First-principles data

Crystal, Symmetry, Method, Mean Bader basin volume V_Bader of Mo [Å3], Mean Bader basin volume V_Bader of Ga [Å3], Mean Bader basin volume V_Bader of Al [Å3]
Al₄Ga₃Mo₂, C2/m, r²SCAN, 21.5, 16.3, 10.9